With HSE06 ΔSCF on r2SCAN geometries, we obtain for C on S's site next to Se on S's site in 2H-MoS2 (space group P63/mmc) (2H polytype, at the measured lattice, charge 0, atom: Se with 3 Mo at 2.55 Å, 1 C at 2.63 Å and 6 S at 3.22 Å, part of the defect) (remark: such values missed their lab check, which had only other elements) a core-level Se 3d binding-energy shift (relative to Se on S's site at charge 0) of 0.03 eV.